r²SCAN+rVV10 gives cubic CsCl(110) covered by tetragonal KrF2(101), fit 3 a work of separation of 0.223 J/m², a shortest distance across of 2.35 Å and an interface dipole of 0.951 eV. r²SCAN+rVV10 gives tetragonal CuGaS2(103) covered by monoclinic Al2Ge2O7(11-1) a work of separation of 0.759 J/m², a shortest distance across of 1.96 Å and an interface dipole of -0.585 eV. r²SCAN+rVV10 gives monoclinic ZrO2(11-1) covered by chalcopyrite AgInTe2(001) a work of separation of 0.479 J/m², a shortest distance across of 2.07 Å and an interface dipole of 0.678 eV. r²SCAN+rVV10 gives Mo(110)/BaF2(110) (fluorite type) (remark: this method failed a lab check: a work of adhesion's change between two substrates) a work of separation of 0.570 J/m², a work of adhesion (at most twice the metal's surface energy) of 0.566 J/m² and a contact angle of 146 degrees. r²SCAN+rVV10 gives Pm-3m YbHg(100) on I-42m Cu2ZnGeS4(001) (remark: this method failed a lab check: work of separation) a work of separation of 2.44 J/m². r²SCAN+rVV10 predicts that β-Lu2Si2O7(110) covered by cubic ZrN(100) (remark: this method failed a lab check: work of separation) has a work of separation of 1.62 J/m². r²SCAN+rVV10 predicts that R-3m RbHoO2(10-11) on Fm-3m CaO(100) has a work of separation of 0.434 J/m², a shortest distance across of 2.40 Å and an interface dipole of -2.11 eV. r²SCAN+rVV10 gives rock-salt HoS(100) covered by tetragonal Hf5Te4(110) a work of separation of 1.10 J/m², a shortest distance across of 2.72 Å and a contact potential of 1.14 eV. r²SCAN+rVV10 predicts that bilayer Zr2PTe2 (remark: this method failed a lab check: work of separation) has a work of separation of 0.364 J/m². r²SCAN+rVV10 gives P-4m2 AlInP2(100) [zincblende (110)] on Pn-3m SiC2N4(110) a work of separation of 0.757 J/m², a shortest distance across of 1.93 Å and an interface dipole of 0.708 eV. r²SCAN+rVV10 predicts that rhombohedral Ti5Al2C3(0001) covered by B2 YAg(111) has a work of separation of 2.88 J/m², a shortest distance across of 2.80 Å and a contact potential of -1.48 eV. r²SCAN+rVV10 gives I4/mmm ZrH2(101) on P63/mmc Os(0001), fit 3 a work of separation of 3.69 J/m², a shortest distance across of 1.82 Å and a contact potential of -1.63 eV. r²SCAN+rVV10 predicts that fcc Cu(111) covered by cubic LaSn3(111) has a work of separation of 2.28 J/m², a shortest distance across of 2.62 Å and a contact potential of -1.18 eV. r²SCAN+rVV10 predicts that cubic RuSi(100) covered by tetragonal MgF2(100) has a work of separation of 0.538 J/m², a shortest distance across of 2.26 Å and an interface dipole of 0.145 eV. r²SCAN+rVV10 predicts that Fd-3m ScNi2(110) on Im-3m Fe(110) has a work of separation of 4.30 J/m², a shortest distance across of 2.18 Å and a contact potential of -0.807 eV. r²SCAN+rVV10 gives Pm-3m NbO(110) on P-3m1 CaMg2Bi2(0001) (remark: this method failed a lab check: work of separation) a work of separation of 1.28 J/m². r²SCAN+rVV10 predicts that orthorhombic Ag3PSe4(010) covered by monoclinic YTaO4(010) has a work of separation of 0.400 J/m², a shortest distance across of 3.18 Å and an interface dipole of 0.375 eV. r²SCAN+rVV10 predicts that tetragonal MgF2(110) covered by tetragonal CuInSe2(101) has a work of separation of 0.571 J/m², a shortest distance across of 2.29 Å and an interface dipole of 0.449 eV. r²SCAN+rVV10 predicts that Pm-3m CsCl(110) on F-43m ZnS(100) has a work of separation of 0.453 J/m², a shortest distance across of 2.31 Å and an interface dipole of -1.43 eV. As measured, Ni on ZrO2 has a work of adhesion of 0.9 J/m² (liquid metal). r²SCAN+rVV10 gives Ni(001)/ZrO2(101) (tetragonal zirconia structure) (remark: this method failed a lab check: a work of adhesion's change between two substrates) a work of separation of 1.68 J/m², a work of adhesion (at most twice the metal's surface energy) of 1.68 J/m² and a contact angle of 115 degrees. r²SCAN+rVV10 gives zircon-type HfSiO4(110) covered by TaN(10-10) (P-6m2) (remark: this method failed a lab check: work of separation) a work of separation of 0.980 J/m². r²SCAN+rVV10 gives Fm-3m Al(110) on Pnnm OsAs2(010), fit 3 (remark: this method failed a lab check: work of separation) a work of separation of 1.64 J/m². r²SCAN+rVV10 predicts that Fm-3m Au(110) on Fd-3m Ca2Nb2O7(110) (remark: this method failed a lab check: work of separation) has a work of separation of 0.568 J/m². r²SCAN+rVV10 predicts that orthorhombic RuSb2(101) covered by fcc Au(100) (remark: this method failed a lab check: work of separation) has a work of separation of 2.20 J/m². r²SCAN+rVV10 gives K(110)/Al-ended Ti2AlC(0001) (211 MAX type) a work of separation of 0.690 J/m², a work of adhesion (at most twice the metal's surface energy) of 0.265 J/m², a contact angle of 0 degrees and a spacing of 3.11 Å. r²SCAN+rVV10 predicts that cubic YZn(110) covered by hexagonal TaB2(10-11) has a work of separation of 2.94 J/m², a shortest distance across of 2.24 Å and a contact potential of 0.798 eV. r²SCAN+rVV10 predicts that thortveitite-type In2Si2O7(010) covered by tetragonal Mn2Au(110) (remark: this method failed a lab check: work of separation) has a work of separation of 2.12 J/m². r²SCAN+rVV10 predicts that tetragonal SnO2(100) covered by β-Ag2MoO4(110) has a work of separation of 1.07 J/m², a shortest distance across of 2.06 Å and an interface dipole of -0.537 eV. r²SCAN+rVV10 gives cubic CdSe(110) covered by rhombohedral Ga7Te10(01-12) a work of separation of 0.417 J/m², a shortest distance across of 2.44 Å and an interface dipole of 0.243 eV. r²SCAN+rVV10 gives Rh(111)/Hf-ended SrHfO3(010) (orthorhombic perovskite type) (remark: this method failed a lab check: a work of adhesion's change between two substrates) a work of separation of 1.66 J/m², a work of adhesion (at most twice the metal's surface energy) of 1.66 J/m² and a contact angle of 112 degrees. r²SCAN+rVV10 predicts that tetragonal BaMoO4(001) covered by cubic GaAs(110), fit 2 has a work of separation of 0.443 J/m², a shortest distance across of 2.11 Å and an interface dipole of 1.21 eV. r²SCAN+rVV10 gives monoclinic V2O5(001) covered by hexagonal GaS(0001) a work of separation of 0.212 J/m², a shortest distance across of 3.10 Å and an interface dipole of -1.35 eV.